DFT results

Q: What does LDA give for ferroelectric orthorhombic zirconium(IV) oxide (remark: doubtful: it includes the strain energy of another functional's geometry)?
A: The formation energy is -3.82 eV per atom.
In experiments on ZrO2 (phase not stated), the formation enthalpy is -1100.6 kJ/mol (298 K).

Task: estimate the r²SCAN result for CoFeSi (Pnma) (remark: doubtful: it includes the strain energy of another functional's geometry).
Answer: formation energy -0.25 eV per atom

Task: estimate the SevenNet-l3i5 (machine-learned potential) result for Rh$_{6}$PrLaB$_{4}$ (P6/mmm).
Answer: formation energy -0.67 eV per atom

Task: estimate the GGA-PBEsol result for FeRu$_{2}$Ti$_{3}$ (P4/mmm).
Answer: formation energy -0.65 eV per atom

Q: What does r²SCAN give for Cu$_{2}$Ag$_{7}$ (P$\bar{1}$)?
A: The formation energy is 0.07 eV per atom.

Q: What does r²SCAN give for InGa2B2P5 (R3m)?
A: The formation energy is -0.14 eV per atom.

Q: What does vdW-DF give for InSbSTe$_{2}$ (Pm) (remark: doubtful: it includes the strain energy of another functional's geometry)?
A: The formation energy is -0.23 eV per atom.

Q: What does r²SCAN+D3(BJ)-ATM give for VGe$_{2}$ (vanadium digermanide) (P6$_{2}$22)?
A: The formation energy is -0.16 eV per atom.

Q: What does HSE give for Bi$_{2}$Ag$_{2}$Ba (P2$_{1}$/m) (remark: doubtful: it includes the strain energy of another functional's geometry)?
A: The formation energy is -0.48 eV per atom.

Task: estimate the HSE result for CoIr$_{2}$Sc$_{3}$ (P$\bar{3}$m1) (remark: doubtful: it includes the strain energy of another functional's geometry).
Answer: formation energy -1.02 eV per atom

Q: What does HSE give for Co2PtAl3 (P4/mmm) (remark: doubtful: it includes the strain energy of another functional's geometry)?
A: The formation energy is -0.65 eV per atom.

Task: estimate the r²SCAN result for Sc$_{2}$Ba$_{2}$O$_{2}$Te$_{3}$ (C2/m).
Answer: formation energy -2.45 eV per atom

Task: estimate the HSE result for Cd$_{3}$BeTeSe$_{3}$ (R3m).
Answer: formation energy -0.69 eV per atom

Task: estimate the r²SCAN+rVV10 result for NbMoC2 (P-62m).
Answer: formation energy -0.23 eV per atom

Task: estimate the MACE-MPA-0 (machine-learned potential) result for V2MoGe6 (C222).
Answer: formation energy -0.15 eV per atom

Q: What does PET-OMat-S (machine-learned potential) give for ScLaC (Pmmn)?
A: The formation energy is -0.32 eV per atom.

Task: estimate the r²SCAN result for La2Ni2Zn (Immm).
Answer: formation energy -0.32 eV per atom

Task: estimate the HSE result for Ir$_{6}$ScYB (F$\bar{4}$3m).
Answer: formation energy -0.84 eV per atom

Q: What does HSE give for CoSn4 (I41/acd) (remark: doubtful: it includes the strain energy of another functional's geometry)?
A: The formation energy is 0.11 eV per atom.

Q: What does PET-OMat-S (machine-learned potential) give for GaAlSrS$_{4}$ (I222)?
A: The formation energy is -1.30 eV per atom.

Q: What does r²SCAN give for Ba2Au (I4/mcm)?
A: The formation energy is -0.52 eV per atom.

Task: estimate the PBEsol+D3(BJ) result for Ca$_{2}$SCl$_{2}$ (R$\bar{3}$m) (remark: doubtful: it includes the strain energy of another functional's geometry).
Answer: formation energy -2.47 eV per atom

Task: estimate the r²SCAN+rVV10 result for Cu$_{3}$PtLa$_{4}$ (Pmm2).
Answer: formation energy -0.41 eV per atom

Q: What does r²SCAN give for Al$_{6}$Ga$_{2}$N$_{4}$Sb$_{3}$As (Cm) (remark: doubtful: it includes the strain energy of another functional's geometry)?
A: The formation energy is -0.43 eV per atom.

Q: What does r²SCAN+SOC give for Ag$_{3}$Mg (P6$_{3}$/mmc) (remark: doubtful: it includes the strain energy of another functional's geometry)?
A: The formation energy is -0.12 eV per atom.

Task: estimate the r²SCAN result for Ta4Co3Ir3Al6 (Fmm2) (remark: doubtful: it includes the strain energy of another functional's geometry).
Answer: formation energy -0.37 eV per atom

Q: What does HSE give for NaCl-type lithium iodide?
A: The formation energy is -1.39 eV per atom.
In experiments on it, the formation enthalpy is -270.41 kJ/mol, or -1.4013 eV/atom (298.15 K).

Task: estimate the r²SCAN result for Al6P5As (C222).
Answer: formation energy -0.73 eV per atom

Q: What does r²SCAN+D3(BJ) give for Ag$_{3}$CuBr$_{2}$Cl$_{6}$ (Cm)?
A: The formation energy is -0.54 eV per atom.

Task: estimate the r²SCAN+D3(BJ) result for Cd$_{4}$ZnSc$_{6}$Si (Amm2).
Answer: formation energy -0.41 eV per atom

Task: estimate the PET-OMat-S (machine-learned potential) result for ZnSc$_{3}$Mg (Cmcm).
Answer: formation energy -0.13 eV per atom

Task: estimate the MACE-MPA-0 (machine-learned potential) result for PdPt2Zn2O8 (C2).
Answer: formation energy -0.88 eV per atom